MS-PBEl run on Ga2SnGeSe2 in Cm (remark: doubtful: it includes the strain energy of another functional's geometry) finished: mixing enthalpy with respect to R-3m GaGeSe and R-3m GaSnSe = 3.149 meV per atom